Simulation summary

In$_{4}$PAs$_{2}$Sb (P3m1, #156), ordered, space group P3m1, 40% unlike pairs by PET-MAD-S 1.6+D3(BJ) (machine-learned potential) => E − E(P3m1 order, 20% unlike pairs) -1.410 meV per atom
ZnCdMg$_{2}$O$_{4}$ (P3m1, #156), ordered, space group P3m1, 10% unlike pairs by HSE06 (remark: doubtful: it includes the strain energy of another functional's geometry) => E − E(P3m1 order, 20% unlike pairs) 4.972 meV per atom
Ge$_{2}$SbGaTe$_{5}$ (P3m1, #156), ordered, space group P3m1, 30% unlike pairs by PBE (remark: doubtful: it includes the strain energy of another functional's geometry) => E − E(P3m1 order, 20% unlike pairs) 0.393 meV per atom
InGaSc2N4 (P3m1), P3m1 order with 30% unlike pairs by rSCAN (remark: doubtful: it includes the strain energy of another functional's geometry) => E − E(P3m1 order, 20% unlike pairs) 1.658 meV per atom
Hg$_{4}$S$_{2}$SeTe (P3m1, #156), ordered, space group P3m1, 40% unlike pairs by PET-OMat-S+D3(BJ) (machine-learned potential) => E − E(P3m1 order, 20% unlike pairs) -0.368 meV per atom
Zn$_{3}$HgCd$_{2}$Te$_{6}$ (P3m1, #156), ordered, space group P3m1, 30% unlike pairs by MACE-MPA-0 (machine-learned potential) => E − E(P3m1 order, 20% unlike pairs) 0.811 meV per atom
SnGe$_{5}$Si$_{2}$ (P3m1, #156), ordered, space group P3m1, 10% unlike pairs by AM05 => E − E(P3m1 order, 20% unlike pairs) 0.011 meV per atom
Nb$_{2}$S$_{3}$Se (P$\bar{3}$m1, #164), ordered, space group P$\bar{3}$m1, 20% unlike pairs by PET-OMat-S (machine-learned potential) (remark: doubtful: it includes the strain energy of another functional's geometry) => E − E(P3m1 order, 20% unlike pairs) 0.711 meV per atom
InGaAl2Sb4 (P3m1), P3m1 order with 30% unlike pairs by PBEsol+D3(BJ) (remark: doubtful: it includes the strain energy of another functional's geometry) => E − E(P3m1 order, 20% unlike pairs) -0.824 meV per atom
In2GaAlN4 (P3m1), P3m1 order with 40% unlike pairs by PBEsol => E − E(P3m1 order, 20% unlike pairs) 0.663 meV per atom
Mo$_{2}$TiSiC$_{4}$ (P3m1, #156), ordered, space group P3m1, 40% unlike pairs by optB86b-vdW (remark: doubtful: it includes the strain energy of another functional's geometry) => E − E(P3m1 order, 20% unlike pairs) 32.22 meV per atom
ZnHgCd$_{2}$Te$_{4}$ (P3m1, #156), ordered, space group P3m1, 40% unlike pairs by LAK (remark: doubtful: it includes the strain energy of another functional's geometry) => E − E(P3m1 order, 20% unlike pairs) 0.953 meV per atom